Calculated properties

r2SCAN+rVV10 gives a free-standing (010) film of 12 cation layers cut from θ (C2/m) Al2O3 (indexed on a 11.8 × 2.9 × 5.6 Å cell, bare) (remark: not checked against measurements) an avg. O bond length (O CN = 2, lower-E_vac side) of 1.70 Å, an avg. O Bader charge (bound to 2 cations, lower-E_vac face) of -1.63 e, an avg. O bond length (O CN = 3, lower-E_vac side) of 1.85 Å, an avg. O Bader charge (bound to 3 cations, lower-E_vac face) of -1.66 e, an avg. O bond length (O CN = 4, lower-E_vac side) of 1.97 Å and an avg. O Bader charge (bound to 4 cations, lower-E_vac face) of -1.70 e.
r2SCAN+rVV10 gives a free-standing (101) film of 8 cation layers cut from polar orthorhombic (Pca21) Hf0.5Zr0.5O2 (polar axis c, Hf and Zr in alternate planes, with 1 × (O replaced by N on the positive face and O replaced by F on the negative face) per 37 Å² cell) (remark: not checked against measurements) an average bond length of 2-fold coordinated O at the positive polar surface of 2.02 Å, a mean Bader charge of 2-coordinate oxygen at the positively polarised face of -1.28 e, an average bond length of 3-fold coordinated O at the positive polar surface of 2.13 Å and a mean Bader charge of 3-coordinate oxygen at the positively polarised face of -1.33 e.
r2SCAN+rVV10 gives a freestanding (111)-oriented nonpolar Pbcn ZrO2 thin film with a thickness of 8 cation layers (indexed with a = 5.0 Å, b = 5.6 Å, c = 5.2 Å, no adsorbates) (remark: not checked against measurements; the Pbcn crystal isn't quite a minimum; it may have no barrier to the lower form; only metastable) a mean bond distance from surface O to its 2 nearest-neighbor cations of 2.00 Å, an avg. Bader charge of surface O (CN = 2) of -1.27 e, a mean bond distance from surface O to its 3 nearest-neighbor cations of 2.14 Å and an avg. Bader charge of surface O (CN = 3) of -1.36 e.
r2SCAN+rVV10 gives a free-standing (112) film of 7 cation layers cut from tetragonal (P42/nmc) HfO2 (indexed on a 3.6 × 3.6 × 5.2 Å cell, bare) (remark: not checked against measurements; the film left that phase as it relaxed, and what it became depends on the search) an avg. O bond length (O CN = 2, lower-E_vac side) of 2.01 Å, an avg. O Bader charge (bound to 2 cations, lower-E_vac face) of -1.26 e, an avg. O bond length (O CN = 3, lower-E_vac side) of 2.10 Å and an avg. O Bader charge (bound to 3 cations, lower-E_vac face) of -1.31 e.
r2SCAN+rVV10 predicts that a free-standing (100)-cut slab of Pbca TiO2 (brookite) containing 5 layers of metal atoms (indexed with a = 9.2 Å, b = 5.4 Å, c = 5.1 Å, no adsorbates) (remark: not checked against measurements) has an average bond length d_avg of O coordinated to 2 metal atoms at the surface with higher E_vac of 1.82 Å, an average Bader charge of O bonded to 2 cations at the surface with the higher vacuum level of -1.04 e, an average bond length d_avg of O coordinated to 3 metal atoms at the surface with higher E_vac of 1.96 Å and an average Bader charge of O bonded to 3 cations at the surface with the higher vacuum level of -1.17 e.